First-principles data

At the LAK level, oxygen on the arsenic site (next to 2 Al, 2 Ga and 2 Sc) in tetragonal Al2GaScAs4 in I4/mmm, no. 139 (1/16 substitution) shows an average DOS within approximately ±0.4 eV of the Fermi level of 0.232 states/eV per atom. According to GFN1-xTB (tight binding), neutral antisite germanium on the silicon sublattice (next to 2 C) in tetragonal Si3CGe2 in I-4m2, no. 119 (supercell of 30 atoms) has an average DOS within approximately ±0.4 eV of the Fermi level of 0.095 states/eV per atom. At the TPSS level, face-centered cubic platinum (remark: doubtful) shows an average DOS within approximately ±0.4 eV of the Fermi level of 1.463 states/eV per atom. According to GGA-PBE, zirconium on the hafnium site in C49 hafnium disilicide in Cmcm, no. 63 (10% Zr doping) has an average DOS within approximately ±0.4 eV of the Fermi level of 0.243 states/eV per atom.